First-principles data

[DFT (PBEsol)] Mg5InAl (space group P4/mmm, no. 123) (remark: without LO-TO splitting): maximum zone-center phonon frequency (no LO-TO splitting) = 300 1/cm